Simulation summary

* amorphous Ga-Zn-O with Ga:Zn = 2:1, Ga atom (bonded to 5 O; 4.00 Å from the defect) at interstitial H (charge -1; as a hydroxyl; nearest metals Zn at 2.3 Å, Ga at 2.4 Å, Ga at 2.5 Å, Zn at 2.6 Å and Ga at 3.3 Å): LAK on r2SCAN geometries (remark: such values missed their lab check; a learned potential made the glass; it may ionize in a larger cell; metals trap two of the electrons) quadrupole coupling C_Q of ⁷¹Ga 9.9 MHz
* amorphous Ga-Zn-O with Ga:Zn = 1:1, Ga atom (bonded to 4 O; 3.27 Å from the defect) at an O vacancy holding two H (charge 0; as two H on metals; the missing O was bonded to 2 Ga and 1 Zn; nearest metals Ga at 1.8 Å, Zn at 2.0 Å, Zn at 3.0 Å, Zn at 3.1 Å and Ga at 3.2 Å): r²SCAN (remark: such values missed their lab check; a learned potential made the glass; includes a lasting rearrangement of the glass) quadrupole coupling C_Q of ⁷¹Ga 5.9 MHz, field-gradient asymmetry η 0.34
* amorphous In-Ga-Zn-O (In:Ga:Zn = 2:1:3), Ga atom (bonded to 4 O; 3.67 Å from the defect) at an O vacancy holding one H (charge +1; as H on metal; the missing O was bonded to 1 In, 1 Ga and 1 Zn; nearest metals Zn at 1.9 Å, In at 2.2 Å, In at 3.0 Å, Zn at 3.1 Å and Zn at 3.1 Å): r²SCAN (remark: such values missed their lab check; a learned potential made the glass; includes a lasting rearrangement of the glass; the sign means little, as η is near 1) quadrupole coupling C_Q of ⁷¹Ga 22.2 MHz, field-gradient asymmetry η 0.98
* amorphous In-Ga-Zn-O (In:Ga:Zn = 2:3:1), Ga atom (bonded to 4 O at 1.82 to 1.85 Å), undefected host, quenched structure no. 5: HSE06 on r2SCAN geometries (remark: such values missed their lab check; a learned potential made the glass) quadrupole coupling C_Q of ⁷¹Ga 11.2 MHz
* amorphous In-Ga-Zn-O (In:Ga:Zn = 2:1:2), Ga atom (bonded to 4 O; 2.98 Å from the defect) at two interstitial H from a split H2 (charge 0; as one H on metal and a hydroxyl; the metals nearest to either H are In at 1.9 Å, Zn at 2.4 Å, Zn at 2.4 Å, Zn at 2.5 Å and Zn at 2.5 Å): LAK on r2SCAN geometries (remark: such values missed their lab check; a learned potential made the glass) quadrupole coupling C_Q of ⁷¹Ga 21.0 MHz
* amorphous In-Ga-O with In:Ga = 1:1, Ga atom (bonded to 4 O; 3.99 Å from the defect) at interstitial H (charge -1; as H on metal; nearest metals In at 1.8 Å, In at 2.0 Å, Ga at 3.1 Å, Ga at 3.5 Å and Ga at 3.7 Å): LAK on r2SCAN geometries (remark: such values missed their lab check; a learned potential made the glass; usually not the lowest form at this charge; the sign means little, as η is near 1) quadrupole coupling C_Q of ⁷¹Ga 10.5 MHz
* amorphous In-Ga-Zn-O (In:Ga:Zn = 1:1:2), Ga atom (with a share of the trapped electrons; neighbours O at 1.84, 1.89 and 1.93 Å; nearest metal Ga at 2.44 Å; 1.74 Å from the defect) at an O vacancy holding one H (charge -1; as H on metal; the missing O was bonded to 2 Ga and 1 Zn; nearest metals Ga at 1.5 Å, Ga at 1.7 Å, Zn at 2.1 Å, Zn at 3.2 Å and Zn at 3.4 Å): HSE06 on r2SCAN geometries (remark: such values missed their lab check; a learned potential made the glass; metals trap two of the electrons, and in HSE06 such forms are almost never as stable as charge +1; the sign means little, as η is near 1) quadrupole coupling C_Q of ⁷¹Ga 15.7 MHz, field-gradient asymmetry η 0.86
* amorphous Ga-Zn-O with Ga:Zn = 1:2, Ga atom (bonded to 4 O; 2.28 Å from the defect) at interstitial H (charge +1; as a hydroxyl; nearest metals Ga at 2.3 Å, Zn at 2.4 Å, Ga at 2.4 Å, Ga at 2.6 Å and Zn at 2.7 Å): r²SCAN (remark: such values missed their lab check; a learned potential made the glass) quadrupole coupling C_Q of ⁷¹Ga 7.4 MHz, field-gradient asymmetry η 0.31
* amorphous In-Ga-O with In:Ga = 2:1, Ga atom (with a share of the trapped electrons; neighbours O at 1.80, 1.85 and 1.86 Å; nearest metal In at 2.63 Å; 3.66 Å from the defect) at interstitial H (charge -1; as a hydroxyl; nearest metals In at 2.6 Å, In at 2.6 Å, In at 2.6 Å, Ga at 2.8 Å and In at 2.9 Å): LAK on r2SCAN geometries (remark: such values missed their lab check; a learned potential made the glass; it may ionize in a larger cell; metals trap two of the electrons, and in HSE06 such forms are almost never as stable as charge +1) quadrupole coupling C_Q of ⁷¹Ga 32.6 MHz, field-gradient asymmetry η 0.29
* amorphous In-Ga-O with In:Ga = 1:2, Ga atom (bonded to 6 O; 3.71 Å from the defect) at an O vacancy (charge +2; the missing O was bonded to 1 In and 2 Ga; nearest metals Ga at 1.7 Å, Ga at 2.0 Å, In at 2.5 Å, Ga at 3.0 Å and Ga at 3.0 Å): r²SCAN (remark: such values missed their lab check; a learned potential made the glass) quadrupole coupling C_Q of ⁷¹Ga -11.9 MHz, field-gradient asymmetry η 0.62
* amorphous-phase Ga₂O₃, Ga atom (bonded to 4 O at 1.84 to 1.89 Å) (the higher in coupling of 2 such), undefected host, quenched structure no. 7: r²SCAN (remark: such values missed their lab check; a learned potential made the glass) quadrupole coupling C_Q of ⁷¹Ga 19.7 MHz, field-gradient asymmetry η 0.83
* amorphous In-Ga-O with In:Ga = 1:5, Ga atom (bonded to 5 O; 3.63 Å from the defect) at an O vacancy holding two H (charge 0; as two H on metals; the missing O was bonded to 3 Ga; nearest metals Ga at 1.9 Å, Ga at 2.0 Å, Ga at 2.1 Å, Ga at 3.7 Å and Ga at 3.9 Å): LAK on r2SCAN geometries (remark: such values missed their lab check; a learned potential made the glass) quadrupole coupling C_Q of ⁷¹Ga 12.4 MHz
* amorphous In-Ga-Zn-O (In:Ga:Zn = 1:4:1), Ga atom (bonded to 4 O; 3.72 Å from the defect) at interstitial H (charge -1; as a hydroxyl; nearest metals In at 2.4 Å, Ga at 2.5 Å, Ga at 2.7 Å, In at 2.8 Å and In at 2.8 Å): HSE06 on r2SCAN geometries (remark: such values missed their lab check; a learned potential made the glass; metals trap two of the electrons, and in HSE06 such forms are almost never as stable as charge +1; includes a lasting rearrangement of the glass) quadrupole coupling C_Q of ⁷¹Ga -13.0 MHz
* amorphous In-Ga-Zn oxide (In:Ga:Zn = 3:1:2), Ga atom (bonded to 4 O; 3.78 Å from the defect) at interstitial H (charge +1; as a hydroxyl; nearest metals Zn at 2.4 Å, Zn at 2.5 Å, Zn at 2.7 Å, Zn at 2.8 Å and Ga at 3.1 Å): r²SCAN (remark: such values missed their lab check; a learned potential made the glass; the sign means little, as η is near 1) quadrupole coupling C_Q of ⁷¹Ga -12.6 MHz, field-gradient asymmetry η 0.99
* amorphous Ga-Zn oxide (Ga:Zn = 5:1), Ga atom (bonded to 5 O at 1.86 to 2.06 Å), defect-free, quenched sample 7: HSE06 on r2SCAN geometries (remark: such values missed their lab check; a learned potential made the glass) quadrupole coupling C_Q of ⁷¹Ga -10.4 MHz
* amorphous In-Ga-Zn-O (In:Ga:Zn = 3:2:1), Ga atom (bonded to 4 O at 1.83 to 1.88 Å) (the lower in coupling of 2 such), undefected host, quenched structure no. 3: r²SCAN (remark: such values missed their lab check; a learned potential made the glass) quadrupole coupling C_Q of ⁷¹Ga 15.6 MHz, field-gradient asymmetry η 0.41
* amorphous In-Ga-Zn-O (In:Ga:Zn = 1:3:2), Ga atom (bonded to 5 O; 3.81 Å from the defect) at an O vacancy holding two H (charge +2; as one H on metal and a hydroxyl; the missing O was bonded to 2 Ga and 2 Zn; nearest metals Zn at 1.5 Å, Ga at 1.9 Å, Zn at 2.2 Å, Ga at 2.3 Å and Ga at 3.3 Å): LAK on r2SCAN geometries (remark: such values missed their lab check; a learned potential made the glass) quadrupole coupling C_Q of ⁷¹Ga -20.7 MHz
* amorphous InGaZnO₄ generated with a cooling rate of 3 K/ps, Ga atom (bonded to 4 O; 3.71 Å from the defect) at an O vacancy holding one H (charge -1; as H on metal; the missing O was bonded to 1 In, 1 Ga and 1 Zn; nearest metals Zn at 1.7 Å, In at 2.0 Å, Ga at 2.6 Å, Ga at 3.4 Å and Ga at 3.6 Å): HSE06 on r2SCAN geometries (remark: such values missed their lab check; a learned potential made the glass; metals trap two of the electrons, and in HSE06 such forms are almost never as stable as charge +1) quadrupole coupling C_Q of ⁷¹Ga -27.5 MHz